DFT results

HfGa₃ in contact with GaN(0001) by DFT-r2SCAN -> interface energy 1.12 J m⁻²
VPt₃ in contact with AlGaAs₂(110) by DFT-r2SCAN -> interface energy 0.47 J m⁻²
Au3In on Ge(001) by DFT-r2SCAN -> interface energy 0.40 J m⁻²
IrSn₂ in contact with c-BN(110) by DFT-r2SCAN -> interface energy 3.70 J m⁻²